Simulation summary

La substituting for Ba in BaIrGa6 (P4/mmm) (1 in 4) was studied in rMS-RPBEl, where its density of states within about 0.4 eV of the Fermi energy equals 0.377 states/eV per atom.
A neutral Cu-on-Rh antisite (8-fold site) in Rh3CuAl2 (P4/mmm, no. 123) (24 atoms per supercell) was studied in HLE17, where its density of states within about 0.4 eV of the Fermi energy equals 0.339 states/eV per atom.
A Cd-on-Al substitution (next to 6 Al, 2 Mo, 2 Rh and 2 W) in WMoRhAl5 (P4/mmm, no. 123) (1 out of 20) was studied in DFT (PBEsol), where its density of states within about 0.4 eV of the Fermi energy equals 0.684 states/eV per atom.
Mg2CeSi2 (P4/mmm) was studied in DFT (r2SCAN), where its density of states within about 0.4 eV of the Fermi energy equals 0.816 states/eV per atom, its spin polarization near the Fermi level equals 53.74 % and its largest on-site spin moment equals 0.820 μB.
Within hybrid DFT (HSE06), Co2NiPd2Pt5Cu6 (P1, no. 1) is found to have a density of states within about 0.4 eV of the Fermi energy of 0.362 states/eV per atom, a spin polarization near the Fermi level of -10.63 % and a largest on-site spin moment of 2.435 μB.
A neutral Au-site vacancy (10-fold site) in Sr2Au6Ge3 (P31m, no. 157) (33 atoms per supercell) was studied in DFT (PBEsol), where its density of states within about 0.4 eV of the Fermi energy equals 0.400 states/eV per atom.
Within MGGAC, Al substituting for Ga in La3Ni4Ga2 (C2/m) (1 in 6) is found to have a density of states within about 0.4 eV of the Fermi energy of 0.769 states/eV per atom.
Within WC, a neutral Mo-site vacancy (5-fold site) in Ta3WMo2N4 (P4mm, no. 99) (40 atoms per supercell) is found to have a density of states within about 0.4 eV of the Fermi energy of 0.384 states/eV per atom.
A Te-on-Bi substitution in Cu2BiO4 (C2/c, no. 15) (1 out of 4) was studied in hybrid DFT (HSE06), where its density of states within about 0.4 eV of the Fermi energy equals 0.096 states/eV per atom, its spin polarization near the Fermi level equals 71.54 %, its net μ_spin per cell equals 5 μB and its largest on-site spin moment equals 0.713 μB.
Within revTPSS, TaMo3CN3 (P3m1, no. 156) is found to have a density of states within about 0.4 eV of the Fermi energy of 0.334 states/eV per atom.
ordered ScTiNi4Al1.5Ga0.5 (Cm, no. 8) was studied in DFT (r2SCAN), where its density of states within about 0.4 eV of the Fermi energy equals 0.683 states/eV per atom and its mixing enthalpy with respect to P-6m2 ScTiNi4Al2 and P-6m2 ScTiNi4Ga2 equals -0.416 meV per atom.
Ru2CoAl3 (P4/nmm) was studied in r2SCAN+rVV10, where its density of states within about 0.4 eV of the Fermi energy equals 0.609 states/eV per atom.
A neutral Ir self-interstitial in Sr2IrPt3Al4 (P-4m2, no. 115) (30 atoms per supercell) was studied in hybrid DFT (HSE06) (remark: doubtful: a label or description may not fit the structure that was computed), where its density of states within about 0.4 eV of the Fermi energy equals 0.332 states/eV per atom.
Within rMS-RPBEl, an atomically thin sheet of NbGeTe4 is found to have a density of states within about 0.4 eV of the Fermi energy of 0.362 states/eV per atom.
A neutral Au-site vacancy (site 3 of 3) in Au8Al (C2/m, no. 12) (27 atoms per supercell) was studied in DFT (r2SCAN) (remark: doubtful: the cells may differ in a second way, such as a distortion that only some of them made, so their differences needn't come from the stated change), where its density of states within about 0.4 eV of the Fermi energy equals 0.290 states/eV per atom.
Within r2SCAN+SOC, a neutral H interstitial in CaLa6Te8 (I4/mmm) (30-atom cell) (remark: doubtful) is found to have a density of states within about 0.4 eV of the Fermi energy of 0.407 states/eV per atom.
Within DFT (r2SCAN), MgAg5Zn2 (I4/mcm, no. 140) is found to have a density of states within about 0.4 eV of the Fermi energy of 0.259 states/eV per atom.
Within BLYP, Lu substituting for In in antiperovskite Sc3InN (Pm-3m) (25% Lu) (remark: doubtful: the average over energy may be far from the value at the Fermi level itself, and can even change the other way) is found to have a density of states within about 0.4 eV of the Fermi energy of 0.791 states/eV per atom.
Within vdW-DF3-opt1, a neutral Y self-interstitial in Y8SiSe3S4 (R-3m, no. 166) (32 atoms per supercell) is found to have a density of states within about 0.4 eV of the Fermi energy of 0.449 states/eV per atom.
Within DFT (PBEsol), Zr3Ti5N8 (F222) is found to have a density of states within about 0.4 eV of the Fermi energy of 0.413 states/eV per atom.
AuAs2OF11 (P1, no. 1) (small pair separation) was studied in DFT (r2SCAN), where its density of states within about 0.4 eV of the Fermi energy equals 0.026 states/eV per atom.
A vanadium-on-Si substitution in gamma-Nb5Si3 (1 out of 12) was studied in DFT (PBEsol) (remark: doubtful: the cell may not be fully relaxed), where its density of states within about 0.4 eV of the Fermi energy equals 0.753 states/eV per atom.
A neutral Nb-on-W antisite in Nb6WAl (Pm-3, no. 200) (32 atoms per supercell) was studied in DFT (PBEsol), where its density of states within about 0.4 eV of the Fermi energy equals 0.858 states/eV per atom.
Within DFT (PBEsol), a Sc-on-Pu substitution in PuCoAl (P-62m, no. 189) (1 out of 9) (remark: doubtful) is found to have a density of states within about 0.4 eV of the Fermi energy of 1.940 states/eV per atom, a spin polarization near the Fermi level of 62.47 %, a net μ_spin per cell of 35.21 μB and a largest on-site spin moment of 4.455 μB.
Zr6AlTe2 (P31m, no. 157) was studied in r2SCAN+SOC, where its density of states within about 0.4 eV of the Fermi energy equals 0.723 states/eV per atom.
Y3ZnAl2 (P-3m1, no. 164) was studied in hybrid DFT (HSE06), where its density of states within about 0.4 eV of the Fermi energy equals 0.385 states/eV per atom.
Within DFT (PBEsol), a Re-on-W substitution (site 3 of 3) in W5Al2C3 (R-3m, no. 166) (1 out of 20) (remark: doubtful: the cells may differ in a second way, such as a distortion that only some of them made, so their differences needn't come from the stated change) is found to have a density of states within about 0.4 eV of the Fermi energy of 0.575 states/eV per atom.
Within DFT (PBEsol), an In-on-Sn substitution in Ag2CuSnS4 (I-4, no. 82) (1 out of 4) is found to have a density of states within about 0.4 eV of the Fermi energy of 0.546 states/eV per atom.
A neutral Zr vacancy (site 4 of 4) in ScZr9Al2 (P4/mmm) (24-atom cell) was studied in DFT (r2SCAN), where its density of states within about 0.4 eV of the Fermi energy equals 1.056 states/eV per atom.
A neutral Pd-site vacancy (9-fold site) in Ca3Pd4Bi2 (C2/m, no. 12) (36 atoms per supercell) was studied in HISS, where its density of states within about 0.4 eV of the Fermi energy equals 0.219 states/eV per atom.
Within BEEF-vdW, Cd substituting for Zn (6-fold site) in YNiZn4 (P-6m2) (1 in 24) is found to have a density of states within about 0.4 eV of the Fermi energy of 0.550 states/eV per atom.
Within DFT (PBEsol), a La-on-Ba substitution in BaMgAu (P-6m2, no. 187) (1 out of 8) is found to have a density of states within about 0.4 eV of the Fermi energy of 0.733 states/eV per atom.